First-principles data

Q: What does SCAN0 give for PbSnS2 in R-3m, No. 166?
A: The volume per atom is 25.4 Å3/atom.

Task: estimate the PET-MAD-S 1.6+D3(BJ) (machine-learned potential) result for AuAgRb2Se2 in P-6m2, No. 187.
Answer: volume per atom 28.7 Å3/atom

Task: estimate the r2SCAN+D4 result for InSb2O4Br in P4/mmm, No. 123.
Answer: volume per atom 15.6 Å3/atom

Task: estimate the AM05 result for AlCr3 in Pm-3n, No. 223.
Answer: volume per atom 11.7 Å3/atom